First-principles data

At the HSE06 on r²SCAN geometries level, an O atom (neighbours In at 2.05 Å (which has 5 O), In at 2.11 Å (4 O), In at 2.12 Å (6 O); 3.26 Å from the defect) at an O vacancy (charge +1; the missing O was bonded to 3 In and 1 Ga; nearest metals In at 1.8 Å, Ga at 2.0 Å, In at 2.5 Å, In at 2.6 Å and Zn at 3.2 Å) in low-density a-InGaZnO4 model with ρ = 5.53 g·cm⁻³ (remark: a learned potential made the glass; this form is never the stable one in HSE06) shows a Ns↑ − Ns↓ in the atom's PAW sphere of 0.005 electrons and a p-projected spin density integrated over the atomic PAW sphere of 0.058 electrons.

According to CCSD(T)-corrected RPA+rSE//r²SCAN+rVV10, SiMe3Cl adsorbed on α-cristobalite SiO2(101) with 4.9 Si-CH3 per nm² (coverage 0.61 per nm², intact) (remark: not checked against measurements) has a ΔE_ads (negative means binding) of -0.29 eV.

According to harmonic transition-state theory on r²SCAN+rVV10//rev-vdW-DF2, *CH3CHO → *CH2CHO + *H over Ru(0001) (remark: the same calculation in rev-vdW-DF2 missed its lab check on barriers) has a log10(k1/s⁻¹), forward step, T = 200 °C of 12.8, a log10(k1/s⁻¹), forward step, T = 300 °C of 12.8, a log10(k1/s⁻¹), forward step, T = 400 °C of 12.9, a log10(k_rev/s⁻¹) at 300 °C, per site at unit coverages of 6.5 and a log10 of the reactive sticking coefficient at 300 °C of 0.0.

At the r²SCAN molecular dynamics level, one impact of a neutral 25 eV He atom on bare (100) face of Si with tilted dimers in p(2×2) periodicity (normal incidence, impact parameters 1.79 Å to top-layer Si and 0.84 Å to Si at depth 1.4 Å, slab at 0 K, depth measured from the topmost host atom, positive inward) (remark: one trajectory, not a mean) shows a projectile kinetic energy at 453.6 fs of 0.35 eV.

At the transition-state theory on optB88-vdW//r²SCAN+rVV10 level, the reaction O-[C4H12NSi]* + Hf(NEtMe)4 → O-Hf(NEtMe)3* + [C4H12NSi]NEtMe (Hf(NEtMe)4 = tetrakis(ethylmethylamido)hafnium) at a full inhibitor layer of bis(dimethylamino)dimethylsilane (bound by SiMe2(NMe2)2 + H* → SiC4H12N* + C2H7N; 1.7 per nm²), less one molecule per cell, on a-HfO2 (6.7 OH/nm²) (surface cell area 1.19 nm², p = 10 Pa) (remark: not checked against measurements; crowded by its periodic images; from a constrained structure, not a true saddle; one patch of a glass that a learned potential made; with estimated vibrations) shows a log10 of the net turnover frequency in s⁻¹ at 150 °C, neglecting competing reactions of -7.9, a log10 of the net turnover frequency in s⁻¹ at 250 °C, neglecting competing reactions of -4.8 and a log10 of the net turnover frequency in s⁻¹ at 350 °C, neglecting competing reactions of -4.7.

According to r²SCAN+rVV10, polar orthorhombic (Pca21) Hf0.5Zr0.5O2 with Gd on 6.25% of the cation sites and F on 3.12% of the anion sites (stress-free, one Hf15Zr15Gd2O62F2 SQS, homogeneous ferroelectric reversal, oxygen shifting across the cation planes via the Pbcm phase) (remark: not checked against measurements) has a transition-state energy for polarization switching, relative to the initial polar state of 138.7 meV per formula unit, an energy offset of the reversed-polarization state from the starting state, without dopant migration of 0.8 meV per formula unit and a Psp (half the switching charge along c) of 64.9 μC/cm².

According to harmonic transition-state theory on rev-vdW-DF2, *SiH2Cl → *SiH2 + *Cl over Mo(110) (remark: this method missed its lab check on barriers; the saddle is mainly another motion than the bond's breaking) has a log10(k1/s⁻¹), forward step, T = 200 °C of 7.0, a log10(k1/s⁻¹), forward step, T = 300 °C of 7.9, a log10(k1/s⁻¹), forward step, T = 400 °C of 8.6 and a log10(k_rev/s⁻¹) at 300 °C, per site at unit coverages of -0.1.